DFT results

triply O-backbonded Ge dangling bond near the interface of nitrogen-incorporated GeO2 on Ge(001), z = 5.1 Å into amorphous GeO2, with z = 0 at interface 1
functional: HSE06 hybrid DFT
remark: one site in one model; the defect moves or rebonds away from this site
net magnetic moment (spin only) in charge state +1: 0.00 μ_B
nearest-neighbor distance of the Ge atom, to O, charge state +1: 1.722 Å
IAO charge of the Ge atom, charge state +1: 1.66 e

an N vacancy near the interface of Si3N4 on the polar faces of Al0.25Ga0.75N, 5.8 Å into the Al0.25Ga0.75N from interface 2, the N face, (000-1), of Al0.25Ga0.75N against Si3N4, at a site bonded to 2 Al + 2 Ga
functional: HSE06 hybrid DFT
remark: one site in one model
net magnetic moment (spin only) in charge state +1: 0.00 μ_B
shortest Ga-Ga distance across the vacancy in charge state +1: 2.99 Å

an O vacancy near the interface of amorphous HfO2 on amorphous InGaZn4O7, 1.0 Å into the amorphous HfO2 from interface 1, at a site bonded to 2 Hf + 1 Zn
functional: HSE06 hybrid DFT
remark: one site in one model
net magnetic moment (spin only) in charge state 0: 0.00 μ_B
shortest Zn-Hf distance across the vacancy in charge state 0: 2.98 Å

oxygen vacancy (V_O) close to the interface between amorphous SiO2 and amorphous InGaZnO4, mixed Ga/Zn coordination (1 Ga, 2 Zn), 2.2 Å inside a-InGaZnO4 from interface 2
functional: HSE06 hybrid DFT
remark: one site in one model; the defect moves or rebonds away from this site
net magnetic moment (spin only) in charge state +2: 0.00 μ_B
shortest Ga-Zn distance across the vacancy in charge state +2: 3.14 Å

O dangling bond (backed by two Hf) with F in place of the O near the interface of amorphous HfO2 on monolayer WSe2, z = 1.1 Å into amorphous HfO2, with z = 0 at interface 1
functional: HSE06+D3(BJ)
remark: one site in one model
net magnetic moment (spin only) in charge state 0: 0.00 μ_B
nearest-neighbor distance of the F atom, to Hf, charge state 0: 2.051 Å
IAO charge of the F atom, charge state 0: -0.51 e

interstitial C near the interface of SiO2 on the polar faces of 4H-SiC, 0.6 Å into the amorphous SiO2 from interface 2, the C face, (000-1), of 4H-SiC against SiO2, bonded to 1 C + 2 O at charge +2, bonded to 1 C + 1 H + 1 O + 1 Si at charge -2
functional: HSE06 hybrid DFT
remark: one site in one model
net magnetic moment (spin only) in charge state +2: 0.00 μ_B
nearest-neighbor distance of the C atom, to O, charge state +2: 1.285 Å
IAO charge of the C atom, charge state +2: 0.56 e

N vacancy near the interface of Si3N4 deposited on the polar faces of GaN, a-Si3N4/GaN(000-1) N-face, interface 2, 4.0 Å into the a-Si3N4, site bonded to 3 Si
functional: HSE06 hybrid DFT
remark: one site in one model
net magnetic moment (spin only) in charge state 0: 1 μ_B
shortest Si-Si distance across the vacancy in charge state 0: 2.47 Å
largest Hirshfeld-projected spin on any one atom, an Si atom, charge state 0: 0.33 μ_B

missing O atom with N added, near the boundary of amorphous Al2O3 on amorphous InGaZnO4, z = 6.4 Å into amorphous InGaZnO4, with z = 0 at interface 1
functional: HSE06 hybrid DFT
remark: one site in one model
net magnetic moment (spin only) in charge state +2: 1 μ_B
nearest-neighbor distance of the N atom, to O, charge state +2: 1.32 Å
IAO charge of the N atom, charge state +2: -0.51 e
largest Hirshfeld-projected spin on any one atom, an N atom, charge state +2: 0.60 μ_B

N substituting for O, with extra H, close to the interface of amorphous Al2O3 with bixbyite-type In2O3(001), site in bixbyite In2O3, depth 7.2 Å, origin at interface 1
functional: HSE06 hybrid DFT
remark: one site in one model
net magnetic moment (spin only) in charge state 0: 0.00 μ_B

V_O near the SiO2/Si(001) interface, model 3, Si side of interface 1, 0.3 Å in, site bound to 2 Si
functional: HSE06 hybrid DFT
remark: one site in one model
net magnetic moment (spin only) in charge state 0: 0.00 μ_B
shortest Si-Si distance across the vacancy in charge state 0: 2.61 Å

interstitial O near the interface of SiO2 on Si0.75Ge0.25(110) strained to Si, 0.3 Å into the Si0.75Ge0.25 from interface 1, bonded to 2 Si at charge 0
functional: HSE06 hybrid DFT
remark: one site in one model
net magnetic moment (spin only) in charge state 0: 0.00 μ_B
nearest-neighbor distance of the O atom, to Si, charge state 0: 1.614 Å
IAO charge of the O atom, charge state 0: -0.89 e

DB_As + H (As back-bonded to 2 Ga and 1 In) near the Al2O3/In0.5Ga0.5As(110) interface, 1.0 Å into In0.5Ga0.5As from interface 2, bottom In0.5Ga0.5As (110) face / Al2O3
functional: HSE06 hybrid DFT
remark: one site in one model
net magnetic moment (spin only) in charge state -1: 1 μ_B
largest Hirshfeld-projected spin on any one atom, an Ga atom, charge state -1: 0.33 μ_B